complex of one oxygen vacancy and 2 fluorine atoms near the interface of orthorhombic-phase Hf0.5Zr0.5O2(100) on amorphous SiO2, within orthorhombic-phase Hf0.5Zr0.5O2 at a distance of 0.7 Å from interface 1 by HSE06 (remark: one site in one model; a lower state of another sort isn't counted; not checked against measurements) -> binding energy (positive if bound) relative to 2 separate atoms of interstitial F 3.5 Å into the orthorhombic Hf0.5Zr0.5O2 (Fermi level at the VBM of orthorhombic Hf0.5Zr0.5O2) 3.09 eV, binding energy (positive if bound) relative to 2 separate atoms of interstitial F 3.5 Å into the orthorhombic Hf0.5Zr0.5O2 (Fermi level at mid-gap of orthorhombic Hf0.5Zr0.5O2) 3.09 eV